Computed values

- Au3AgIn5 (#119): SCAN+rVV10 optical reflectivity at a wavelength of 589 nm 65.24 %, refractive index n (λ = 589 nm) 2.066, extinction coefficient κ (λ = 589 nm) 3.791, refractive index n (λ = 193 nm) 0.794, extinction coefficient κ (λ = 193 nm) 1.587
- Sb4S3 (#166): r2SCAN (remark: doubtful: it includes the strain energy of another functional's geometry) E_form -0.14 eV per atom